Task: estimate the HSE result for nitrogen replacing oxygen in rhombohedral GaAl7O12 [R-3, #148] (18f site, fractional coordinates 0.0, 0.16, 0.25).
Answer: emission linewidth at 300 K for electron capture by the 0 charge state 0.87 eV

Q: What does HSE give for a defect pair of carbon replacing oxygen and magnesium replacing hafnium in monoclinic HfO2?
A: The total magnetisation (charge state +2) is 0 Bohr magnetons, the total magnetisation (charge state +1) is 1 Bohr magnetons, the total magnetisation (charge state 0) is 2 Bohr magnetons, the total magnetisation (charge state -2) is 0 Bohr magnetons and the total magnetisation (charge state -4) is 0 Bohr magnetons.

Task: estimate the r2SCAN with HSE06 band edges result for interstitial hydrogen in pyrochlore Sc2Si2O7 (Δμ at the growth limit of lowest defect ΔHf).
Answer: formation energy E_f of the defect with charge +1 for a Fermi level at the top of the valence band -1.10 eV and formation energy E_f of the defect with charge -1 for a Fermi level at the top of the valence band 6.59 eV

Task: estimate the HSE result for a chemically disordered alloy of YNb0.25Ta0.75O4 [C2/c, #15].
Answer: calculated band-gap energy 5.39 eV

Q: What does r²SCAN give for the (001) surface of Sr3Ge2N2 [P21/m] (ending in Sr (out of SrGe) over N, Ge (out of SrGe) and Sr)?
A: The E_surf is 1.18 J/m^2.

Q: What does r²SCAN give for the (001) facet of orthorhombic Ta2S [Pbcm, #57] (half a plane of S termination above Ta)?
A: The mean tensile surface stress (τ11 + τ22)/2 is 1.4 N/m.

Q: What does r²SCAN give for the (100) facet of monoclinic FePSe [P2_1/c, #14] (Se termination above Fe, from the bulk band edges)?
A: The ionization potential (IP) is 5.21 eV.

Q: What does r²SCAN give for a dilute solid solution of tin in alpha-Ta2C [P-3m1, #164] (remark: it replaces Ta; with a chemical potential of -0.64 eV for the replaced atom)?
A: The dissolution energy from the elemental solute is 2.93 eV.

Task: estimate the r²SCAN result for a random alloy of Al1.5Y0.5O3 [R-3c] (remark: The cell didn't keep the structure that is given, since its atoms moved up to 1.3 Å from their sites, so its values are those of a distorted form).
Answer: formation enthalpy -3.30 eV per atom

Task: estimate the HSE result for a random alloy of MgSiPAs [I-42d].
Answer: calculated E_gap with SO coupling 1.83 eV and calculated band gap bowing parameter 0.21 eV

Q: What does HSE give for a carbon self-interstitial in tetragonal B2CS [I-42d, #122] (remark: further charges may be stable)?
A: The trap level Et − Ev (+1/0) is 0.91 eV and the trap depth Ec − Et (+1/0) is 1.31 eV.

Q: What does HSE give for S on F's site in BaGa(BO3)F2 [P63/m] (remark: further charges may be stable)?
A: The trap level Et − Ev (+3/+1) is 1.57 eV, the trap depth Ec − Et (+3/+1) is 5.64 eV, the trap level Et − Ev (+1/0) is 2.46 eV, the trap depth Ec − Et (+1/0) is 4.76 eV, the trap level Et − Ev (0/−1) is 3.02 eV and the trap depth Ec − Et (0/−1) is 4.19 eV.